When Nb3VW2 in P3m1 is calculated with DFT-LDA (remark: doubtful: it includes the strain energy of another functional's geometry), the energy of mixing from V2W and Nb2W in the P-3m1 structure is 28.52 meV/atom.
When NbV3W2 in P3m1 is calculated with AM05 (remark: doubtful: it includes the strain energy of another functional's geometry), the energy of mixing from V2W and Nb2W in the P-3m1 structure is 29.34 meV/atom.